We ran vdW-DF-cx on AgAu2Br3 in Cmme and found that its calculated density is 7.75 g/cm³ and its energy relative to competing phases is 35 meV/atom. We ran r²SCAN+rVV10 on NbO2(ClO2) in Pnc2 and found that its calculated density is 3.63 g/cm³ and its cohesive energy of the solid is 4.78 eV per atom. When MgHgCr2O8 in C2/m is calculated with r²SCAN+rVV10, the calculated density is 4.79 g/cm³, the energy relative to competing phases is -1 meV/atom and the cohesive energy of the solid is 4.57 eV per atom. We ran PBE on BeW2O7 in Pnn2 and found that its calculated density is 6.04 g/cm³, its energy relative to competing phases is 82 meV/atom and its cohesive energy of the solid is 6.44 eV per atom. When Mo5Si6 in I4/mmm is calculated with r²SCAN, the calculated density is 7.11 g/cm³, the energy relative to competing phases is 308 meV/atom, the cohesive energy of the solid is 5.24 eV per atom and the N(EF) is 0.85 per eV per atom. When KAcO2 in I4_1/amd is calculated with r²SCAN, the calculated density is 6.29 g/cm³, the energy relative to competing phases is 31 meV/atom and the cohesive energy of the solid is 5.26 eV per atom. When CsCdIn6 in R-3m is calculated with r²SCAN, the calculated density is 5.86 g/cm³, the energy relative to competing phases is 54 meV/atom, the cohesive energy of the solid is 2.14 eV per atom and the N(EF) is 0.36 per eV per atom. We ran r²SCAN+rVV10 on barium metagermanate in P-1 and found that its calculated density is 5.06 g/cm³ and its cohesive energy of the solid is 5.50 eV per atom. As measured, BaGeO3 (hexagonal) has a density of 4.73 g/cm³. We ran rev-vdW-DF2 on PtTe2Br6 in P-1 and found that its calculated density is 5.22 g/cm³ and its energy relative to competing phases is 62 meV/atom. We ran r²SCAN on K2LiCuSi4 in Ama2 and found that its calculated density is 2.06 g/cm³, its energy relative to competing phases is 67 meV/atom and its cohesive energy of the solid is 3.33 eV per atom. When BaAu2P4 in Fddd is calculated with r²SCAN+rVV10, the calculated density is 6.63 g/cm³, the energy relative to competing phases is 38 meV/atom and the cohesive energy of the solid is 3.96 eV per atom. We ran r²SCAN+rVV10 on Na2SnSe3 in Cc and found that its calculated density is 3.70 g/cm³, its energy relative to competing phases is 51 meV/atom and its cohesive energy of the solid is 3.20 eV per atom. Measurements on Na2SnSe3 (monoclinic) find a density of 3.92 g/cm³ (experimental density). We ran r²SCAN on Cs2SnBi2 in Ibam and found that its calculated density is 5.26 g/cm³, its energy relative to competing phases is -9 meV/atom and its cohesive energy of the solid is 2.28 eV per atom. We ran PBEsol on Ba3Ge2C6H3 in R3m and found that its calculated density is 4.74 g/cm³ and its N(EF) is 0.16 per eV per atom. When NaBaSb in P6_3/mmc is calculated with r²SCAN+rVV10, the calculated density is 4.53 g/cm³, the energy relative to competing phases is 38 meV/atom and the cohesive energy of the solid is 3.08 eV per atom. We ran r²SCAN on SrNiSb in Pnma and found that its calculated density is 6.48 g/cm³, its energy relative to competing phases is 138 meV/atom, its cohesive energy of the solid is 3.64 eV per atom and its N(EF) is 0.68 per eV per atom. When tungsten dioxydichloride in Fmm2 is calculated with r²SCAN+D4, the calculated density is 4.55 g/cm³ and the energy relative to competing phases is -22 meV/atom. In experiments on WO2Cl2 (Immm), the density is 4.586 g/cm³. We ran r²SCAN+rVV10 on potassium tetrafluorobromate(III) in I4/mcm and found that its calculated density is 3.18 g/cm³, its energy relative to competing phases is -73 meV/atom and its cohesive energy of the solid is 2.77 eV per atom. When monoclinic lithium manganese dioxide is calculated with r²SCAN+U, the calculated density is 4.22 g/cm³ and the energy relative to competing phases is 15 meV/atom. In experiments on LiMnO2 (orthorhombic, Pmmn), the density is 4.2 g/cm³. When OsIrAl2 in Fm-3m is calculated with r²SCAN, the calculated density is 13.52 g/cm³, the energy relative to competing phases is 2 meV/atom, the cohesive energy of the solid is 6.39 eV per atom and the N(EF) is 0.40 per eV per atom. When tetraboron carbide in Cm is calculated with r²SCAN, the calculated density is 2.54 g/cm³, the energy relative to competing phases is -42 meV/atom and the cohesive energy of the solid is 6.60 eV per atom. Experiment gives B4C (R-3m) a density of 2.52 g/cm³ (pore-free). Experiment gives B4C (rhombohedral, R-3m) a cohesive energy of 6.36 eV per atom (atomization energy from thermochemical data at 298 K). We ran r²SCAN+rVV10 on K5Te3 in I4/m and found that its calculated density is 3.25 g/cm³, its energy relative to competing phases is -20 meV/atom and its cohesive energy of the solid is 2.69 eV per atom. When GaAl in Cmc2_1 is calculated with r²SCAN, the calculated density is 4.13 g/cm³, the energy relative to competing phases is 53 meV/atom and the N(EF) is 0.15 per eV per atom. We ran r²SCAN+D4 on Li2IBr in P3m1 and found that its calculated density is 3.45 g/cm³ and its energy relative to competing phases is 50 meV/atom.